First-principles data

Zr3V3C5N in P4/mmm | MACE-MPA-0 (machine-learned potential) | shear modulus (Hill average) 148.4 GPa | Young's modulus (Hill average) 367.9 GPa | elastic constant C11 412.4 GPa | elastic constant C12 177.1 GPa | elastic constant C13 97.93 GPa | elastic constant C33 553.4 GPa
TaIn3 in I4/mmm | PET-OMat-S (machine-learned potential) | shear modulus (Hill average) 40.08 GPa | Young's modulus (Hill average) 104.2 GPa | elastic constant C11 139.1 GPa | elastic constant C12 74.73 GPa | elastic constant C13 48.13 GPa | elastic constant C33 157.5 GPa
Ti3IrCo2 in P4/mmm | PET-OMat-S (machine-learned potential) | shear modulus (Hill average) 52.65 GPa | Young's modulus (Hill average) 142.9 GPa | elastic constant C11 225.7 GPa | elastic constant C12 108.7 GPa | elastic constant C13 157.6 GPa | elastic constant C33 213.1 GPa
Ta2Mo5 in I4/mmm | PET-MAD-S 1.6 (machine-learned potential) | shear modulus (Hill average) 93.52 GPa | Young's modulus (Hill average) 237.5 GPa | elastic constant C11 303.4 GPa | elastic constant C12 108.1 GPa | elastic constant C13 106.0 GPa | elastic constant C33 298.5 GPa